Calculated properties

1. Eu2H3Cl in P-3m1, +1.6% equibiaxial strain in (0001): PBEsol calculated Eg 0.0 eV